## hexagonal MgZr₆Bi₂ (P6̄2m, no. 189)
r²SCAN results
calculated energy band gap: 0.00 eV

## monoclinic MgPb₃S₃Se(010) (Cm, no. 8), d_slab = 6.1 Å
r²SCAN+rVV10 results
surface energy γ: 0.70 J m-2

## W
GGA-PBEsol results
compression modulus: 324 GPa
experiment: bulk modulus = 311 GPa (293 K)

## FeNiAs (P-62m)
GGA-PBEsol results
remark: not the ground state
unit-cell parameter a: 5.951 Å
unit-cell edge length c: 3.487 Å

## trigonal InBP₂(112̄0) (P3m1, no. 156), d_slab = 5.4 Å
r²SCAN+SOC results
ionization potential (IP): 4.99 eV

## orthorhombic ordered In₀.₇₅Al₀.₂₅P₀.₅As₀.₅ (Amm2, no. 38), Ge-on-As substitution, 1 in every 8 substituted
r²SCAN results
unit-cell parameter a: 4.145 Å
length of lattice vector b: 8.327 Å
unit-cell edge length c: 11.90 Å
⟨d⟩ from the doped site to its 4 NNs: 2.570 Å
relative change in volume per atom: 0.169 %

## Te₂SeO₇, vanadium-on-Te substitution in a sheet, 1 in every 8 substituted
HISS results
remark: doubtful
ionization potential (IP): 9.68 eV

## LaIr6Sn4 (P-6m2), neutral Sn vacancy (6-fold site), 33-atom cell
GGA-PBEsol results
electronic density of states near the Fermi level (within about 0.4 eV): 0.576 states/eV per atom

## orthorhombic Pd₂SnP(001) (Pnma, no. 62), d_slab = 13.6 Å
HSE results
work function Φ: 4.63 eV

## monoclinic Cr₂AgS₄(001) (C2/m, no. 12), d_slab = 5.3 Å
r²SCAN results
electronic density of states near the Fermi level (within about 0.2 eV): 0.366 states/eV per atom
spin polarisation of the electronic states near the Fermi level: -53.41 %

## AgCuAu2Sn2 (C2/m)
OFR2 results
electronic density of states near the Fermi level (within about 0.4 eV): 0.314 states/eV per atom

## TaRh₃, (111) film, roughly 11 Å in thickness, outermost Rh sites occupied by Co
HSE results
calculated energy band gap: 0.00 eV